DFT results

- Mo(CH2CHCHCH2)3 adsorbed on Mo(110) precovered with 9.1 O per nm², 1.75 nm² cell: rev-vdW-DF2 shortest molybdenum-molybdenum bond from adsorbate to surface 2.74 angstrom, shortest interfacial C–Mo bond, adsorbate C to surface Mo 2.24 angstrom, shortest interfacial H–Mo bond, adsorbate H to surface Mo 2.10 angstrom, d_max(Mo-C) within the adsorbate 2.47 angstrom, length of the longest C-C bond within the adsorbed species 1.49 angstrom, d_max(Mo-H) within the adsorbate 2.00 angstrom
- MoF on Mo3Si(110) with Si termination and an F precoverage of 5.9 per nm², simulation cell of 1.35 nm² in the surface plane: rev-vdW-DF2 (remark: the layer rearranges into a higher form than its reference, and a lower one may exist) shortest molybdenum-molybdenum bond from adsorbate to surface 2.46 angstrom, shortest interfacial Mo–Si bond, adsorbate Mo to surface Si 2.55 angstrom, Mo–F bond distance in the adsorbate 1.88 angstrom